Calculations on Bi2FeAlO6 (R3) with PBEsol (remark: doubtful) yield a hole mass (harmonic mean over directions) of 4.591 m_e.
With PBE+D3(BJ), we obtain for Bi2Sb2S3Te3 (C2/m) a shear modulus (Hill average) of 21.18 GPa and a Young's modulus (Hill average) of 52.52 GPa.